Calculated properties

formula; system; method; remark; result
chd adsorbed on Mo(110) precovered with 5.3 Br per nm²; 1.12 nm² cell, chd: 1,3-cyclohexadiene; optB88-vdW//rev-vdW-DF2; "the same calculation in rev-vdW-DF2 missed its lab check on clean surfaces; the layer rearranges into a higher form than its reference, and a lower one may exist"; "binding energy to the surface (negative if bound) -1.25 eV; weakening of adsorption relative to the clean surface (positive if weaker) 1.19 eV"
SiHMe3 adsorbed on bare β-Si3N4(0001); coverage 0.67 per nm², intact; HSE06-D3//r2SCAN+rVV10; "not checked against measurements; the surface is metastable, as it has a lower form; at best metastable, as a reacted form is lower in r2SCAN+rVV10"; ΔE_ads (negative means binding) -1.63 eV
SiH₃Cl on MnP-type RhSi(011) (axes b < a < c), Si termination, precovered with 15.2 F per nm²; 1.58 nm² cell; r2SCAN+rVV10//rev-vdW-DF2; "the same calculation in rev-vdW-DF2 missed its lab check on clean surfaces; the surface itself rearranges; the layer rearranges into a lower form than its reference; an adsorbed state may be short-lived; the layer has a lower arrangement that the search missed; may include a further rebuilding of the surface; the layer is metastable"; binding energy to the surface (negative if bound) -0.30 eV
WF₆ on Ge(110) whose top Ge atoms each carry one H; coverage 0.74 per nm², intact; HSE06-D3//r2SCAN+rVV10; "not checked against measurements; the gap nearly closes, so it's sensitive to the cell and method"; ΔE_ads (negative means binding) -0.27 eV
SiH₃(NiPr₂) adsorption on clean P4_2/mnm TiO₂(110); coverage 0.87 per nm², intact; rev-vdW-DF2//r2SCAN+rVV10; "not checked against measurements; depends on the slab's thickness; at best metastable, as a reacted form is lower in r2SCAN+rVV10"; ΔE_ads (negative means binding) -0.88 eV
CO₂ adsorbed on Rh(211) already carrying 7.5 O adatoms per square nanometre; 1.07 nm² cell; RPBE//rev-vdW-DF2; the same calculation in rev-vdW-DF2 missed its lab check on clean surfaces; binding energy to the surface (negative if bound) 0.06 eV
AlH3 adsorbed on Al/Ru-terminated RuAl(110); -; optB88-vdW//rev-vdW-DF2; the same calculation in rev-vdW-DF2 missed its lab check; "binding energy to the surface (negative if bound) -3.70 eV; formation energy from bulk Al and gaseous H₂ -2.49 eV"
(CH3)2NNH2 adsorbed on Ru(0001) precovered with 1.9 chd per nm²; 1.59 nm² cell, chd: 1,3-cyclohexadiene; optB88-vdW//rev-vdW-DF2; the same calculation in rev-vdW-DF2 missed its lab check on clean surfaces; binding energy to the surface (negative if bound) -1.39 eV